Calculated properties

formula & space group & method & result \\
\hline
Ti$_{2}$PdPt$_{2}$ & P4/mbm & r2SCAN & absorption of a small sphere in water (400 to 700 nm) 12 μm²/μm³; absorption of a small sphere in water (700 to 1350 nm) 5.1 μm²/μm³ \\
IrPtIn$_{2}$ & P4/mmm & r2SCAN & permittivity at 633 nm (ε1) 0.60; permittivity at 633 nm (ε2) 13 \\
Mg$_{4}$In$_{2}$N & I4$_{1}$/amd & r2SCAN & states at the Fermi level 0.13 per eV per atom \\
Ac$_{3}$SbN$_{2}$ & Cmcm & r2SCAN+rVV10 & electrons per atom (filled shells, Ac 6d) 1.6; band centre from the valence band top (filled shells, Ac 6d) -2.12 eV; electrons per atom (filled shells, Ac 5f) 0.4; band centre from the valence band top (filled shells, Ac 5f) -1.94 eV; electrons per atom (filled shells, Sb 5s) 1.6; band centre from the valence band top (filled shells, Sb 5s) -7.78 eV \\
Ba4SrTe5 & I4/mmm & HSE06 & calculated least direct gap 2.33 eV; calculated band gap with spin-orbit coupling 1.99 eV; calculated least direct gap with spin-orbit coupling 2.03 eV \\
Zn(NH$_{3}$)$_{2}$(NH$_{2}$)Br & P2$_{1}$/c & r2SCAN+rVV10 & nearest neighbours (N–H) 1.02 Å; nearest neighbours (Zn–N) 1.97 Å; nearest neighbours (H–Br) 2.50 Å \\
ordered Zr$_{0.5}$Ti$_{0.5}$Ni & Amm2 & r2SCAN & nearest neighbours (Ni–Ni) 2.57 Å; nearest neighbours (Ti–Ni) 2.57 Å; nearest neighbours (Zr–Ni) 2.61 Å \\
MgSnF$_{4}$ & P-1 & r2SCAN & bulk over shear modulus 1.15; longitudinal sound speed 4.24 km/s; transverse sound speed 2.69 km/s; mean sound speed 2.96 km/s; Debye temperature 371 K; minimum lattice thermal conductivity 0.95 W/(m K) \\
SrRhGa$_{11}$ & C2/m & r2SCAN & mean Bader charge (Sr) 1.37 e; mean Bader charge (Rh) -0.86 e; mean Bader charge (Ga) -0.05 e \\
Li$_{2}$HfPd$_{2}$ & I4/mmm & r2SCAN & calculated band gap 0.00 eV \\
Fe$_{2}$InO$_{4}$ & C2/m & r2SCAN+U & elastic constant (C46) -8.4 GPa \\
Sc$_{6}$NiSb$_{2}$ & P-62m & r2SCAN & magnetisation 0.25 T; spin polarisation at Fermi level 32 % \\
CaRu$_{2}$Sn$_{2}$B & P4/mmm & r2SCAN & colour CIELAB (L*) 70; colour CIELAB (a*) 4; colour CIELAB (b*) -2; colour CIELAB (C*) 4 \\
La$_{2}$SbS & R-3m & r2SCAN+rVV10 & nearest neighbours (La–S) 3.02 Å; nearest neighbours (La–Sb) 3.19 Å \\
Hf$_{5}$Ga$_{3}$ & P6$_{3}$/mcm & r2SCAN & mean Bader charge (Hf) 1.09 e; mean Bader charge (Ga) -1.81 e \\
RbKIn2I4 & P2/m & r2SCAN+rVV10 shifted to the HSE06 gap & onset of direct absorption at 1 per μm 3.35 eV; calculated onset above band gap 0.23 eV; onset of direct absorption at 10 per μm 3.85 eV; direct absorption at 589 nm 0.00 per μm; efficiency of an ideal solar cell 0.5 μm thick by direct absorption 2.3 % \\